r2SCAN+rVV10 gives Bi2CoTe5 [P1] a volumetric mass density of 7.49 g/cm³, a signed distance to the hull of all other phases (positive above) of 42 meV/atom, an E_coh per atom of 3.02 eV atom⁻¹ and a total density of states (TDOS) at E_F of 0.18 per eV per atom.

r2SCAN+rVV10 gives AcAs [Pm3̄m] a computed bandgap energy of 0.00 eV.

r2SCAN+rVV10 predicts that TiNiAs₂ [P3̄m1] has a volumetric mass density of 6.91 g/cm³, an E_coh per atom of 4.68 eV atom⁻¹ and a total density of states (TDOS) at E_F of 0.533 per eV per atom.

r2SCAN+U gives BaNiInO₄ [Pmmn] a volumetric mass density of 5.96 g/cm³ and a signed distance to the hull of all other phases (positive above) of 121 meV/atom.

r2SCAN+rVV10 predicts that GeTa₂O₇ [C2] has a volume of 12.4 Å^3/atom.

r²SCAN predicts that the (001) surface of Ba2Si(BF4)2F6 [P1] has a surface energy per unit area of 0.20 J m-2.

r²SCAN gives Ag₃ZnO₂ [P3̄m1] a volumetric mass density of 8.88 g/cm³, a signed distance to the hull of all other phases (positive above) of 85 meV/atom, an E_coh per atom of 3.17 eV atom⁻¹ and a total density of states (TDOS) at E_F of 0.45 per eV per atom.

r2SCAN+U gives BaCuFeO₃ [P2/c] a maximum on-site magnetic moment of 3.87 μ_B, a spontaneous magnetization of 0.00 T and a FM stabilisation energy against the most favourable competing order of -72.3 meV per magnetic atom.

r²SCAN predicts that Ti₇Ru₆Os₃Sb₄ [R3m] has a formation energy per atom of -0.68 eV atom⁻¹.

r²SCAN predicts that the (001) NaPbSmO₄ surface [P4₁22] has a surface energy per unit area of 0.80 J m-2.

r²SCAN gives SrCoPd [Imma] a formation energy per atom of -0.13 eV atom⁻¹.

r²SCAN predicts that B₃NO₆ [P1] has a formation energy per atom of -1.89 eV atom⁻¹.